AlMgY3S7 (#173) by r2SCAN => mean on site force constant (Y) 115 N/m, mean on site force constant (Mg) 110 N/m, mean on site force constant (Al) 217 N/m, mean on site force constant (S) 125 N/m
monoclinic germanium phosphide, at 300 K by r2SCAN+rVV10 => lattice thermal conductivity 23 W/(m K), isotopically pure lattice thermal conductivity 28 W/(m K), lattice thermal conductivity in 100 nm grains 11 W/(m K), lattice thermal diffusivity 14 mm²/s, isochoric heat capacity 1.71 MJ/(m³ K), heat capacity weighted anharmonic linewidth percent of frequency 0.31
La2Te2S (#36) by r2SCAN + SOC => undoped carriers of each sign (900 K) 2.6e+16 per cm³
MgHfO3 (magnesium hafnate) (#148), at 300 K by r2SCAN => frequency below which heat is carried (50%) 57 cm-1, frequency below which heat is carried (90%) 174 cm-1
Li3Cs2I5 (#12), holes by r2SCAN + SOC => Seebeck coefficient at 600 K (doping 1e+18 per cm³) 627 μV/K, Seebeck coefficient at 600 K (doping 1e+19 per cm³) 429 μV/K, Seebeck coefficient at 600 K (doping 1e+20 per cm³) 239 μV/K, Seebeck coefficient at 600 K (doping 1e+21 per cm³) 86 μV/K
Y5As2O10Br (#12) by r2SCAN (remark: has imaginary modes) => most imaginary phonon frequency -21 cm-1, highest phonon frequency 792 cm-1, highest longitudinal phonon frequency at gamma 792 cm-1
Sn6NiTm2 (#65) by r2SCAN => phonon energy below which half of the resistivity at 77 K lies 11 meV
LiCrSi2O6 (C2/c) by r2SCAN+U => nearest neighbours (Si–O) 1.60 Å, nearest neighbours (Cr–O) 1.93 Å, nearest neighbours (Li–O) 2.04 Å